We ran PBEsol on HSE06 geometries on the N–Sc complex (NO–ScHf) in hafnium dioxide in Pca2₁ (charge +3, spin 1/2, on the O site with 3 Hf at a mean 2.10 Å, about C1 symmetry, nucleus: Sc with 6 O at 1.96 to 2.27 Å and 1 N at 2.29 Å, part of the defect, 2.29 Å from the atom with the most spin) (remark: transition-metal guests' couplings missed their lab check; the electron may be partly the host's own) and found that its isotropic ⁴⁵Sc hyperfine coupling constant A_iso is -12.5 MHz and its ⁴⁵Sc dipolar hyperfine coupling constant T (A∥ = a_iso + 2T) is 3.71 MHz. When the Sc–vacancy complex (ScGa–VN) in wurtzite gallium(III) nitride in P6₃mc (charge -1, spin 1, about Cs symmetry, nucleus: Sc with 3 N at 2.11 to 2.13 Å, part of the defect and with the most spin) is calculated with PBEsol on HSE06 geometries (remark: transition-metal guests' couplings missed their lab check; the ground state is unsure; the orbital term is left out, and may be large), the isotropic ⁴⁵Sc hyperfine coupling constant A_iso is 0.04 MHz and the ⁴⁵Sc dipolar hyperfine coupling constant T (A∥ = a_iso + 2T) is -4.83 MHz. When the F–Sc complex (FO–ScHf) in hafnium zirconate in Pc (polar orthorhombic phase, Hf and Zr in alternate (001) planes, charge +1, spin 1/2, on the O site with 2 Hf and 1 Zr at a mean 2.11 Å, about C1 symmetry, nucleus: Sc with 6 O at 2.07 to 2.25 Å and 1 F at 2.15 Å, part of the defect, 2.25 Å from the atom with the most spin) is calculated with PBEsol on HSE06 geometries (remark: transition-metal guests' couplings missed their lab check; a lower, rearranged state exists), the isotropic ⁴⁵Sc hyperfine coupling constant A_iso is -6.23 MHz and the ⁴⁵Sc dipolar hyperfine coupling constant T (A∥ = a_iso + 2T) is 0.92 MHz. We ran HSE06 on Sc on Al's site next to a vacancy of N in wurtzite AlN in P63mc (charge +2, spin 1/2, about Cs symmetry, nucleus: Sc with 3 N at 2.01 to 2.06 Å, part of the defect and with the most spin) (remark: transition-metal guests' couplings missed their lab check) and found that its isotropic ⁴⁵Sc hyperfine coupling constant A_iso is 191 MHz and its ⁴⁵Sc dipolar hyperfine coupling constant T (A∥ = a_iso + 2T) is 24.9 MHz. We ran DD-PBE0 on HSE06 geometries on the Sc–Sc complex (ScMg–ScMg) in periclase (magnesia) (charge 0, spin 1, about D2h symmetry, nucleus: Sc with 6 O at 2.17 to 2.25 Å, part of the defect and with the most spin, mean of 2 alike) (remark: transition-metal guests' couplings missed their lab check; the orbital term is left out, and may be large) and found that its isotropic ⁴⁵Sc hyperfine coupling constant A_iso is -7.80 MHz and its ⁴⁵Sc dipolar hyperfine coupling constant T (A∥ = a_iso + 2T) is 11.8 MHz. We ran HSE06 on Sc on Si's site next to interstitial F in 4H-SiC in P63mc (4H polytype, charge -1, spin 1/2, on the quasi-cubic site of Si, about C1 symmetry, nucleus: Sc with 1 F at 2.11 Å and 4 C at 2.11 to 2.26 Å, part of the defect, 2.26 Å from the atom with the most spin) (remark: transition-metal guests' couplings missed their lab check; this charge is never the stable one) and found that its isotropic ⁴⁵Sc hyperfine coupling constant A_iso is 51.9 MHz and its ⁴⁵Sc dipolar hyperfine coupling constant T (A∥ = a_iso + 2T) is 27.9 MHz.